Calculated properties

With r2SCAN, we obtain for ScZrRuPd (F$\bar{4}$3m) a formation energy of -0.72 eV per atom.
With r2SCAN, we obtain for K$_2$PdH$_4$ (I4/mmm) a formation energy of -0.36 eV per atom.
With r2SCAN+U, we obtain for MgCr$_3$O$_9$ (Cc) a formation energy of -1.87 eV per atom.
Calculations on Sc$_4$GeC$_2$Sb (P$\bar{6}$m2) with r2SCAN yield a formation energy of -0.81 eV per atom.
With r2SCAN, we obtain for LiIr$_3$ (Imm2) a formation energy of -0.20 eV per atom.
With r2SCAN, we obtain for SrIr$_2$Sb$_2$ (C2/m) a formation energy of -0.54 eV per atom.
Calculations on Ca$_2$HgPb (Fm$\bar{3}$m) with r2SCAN yield a formation energy of -0.71 eV per atom.
Calculations on Mg$_6$Ga$_5$Sn (Immm) with r2SCAN yield a formation energy of -0.11 eV per atom.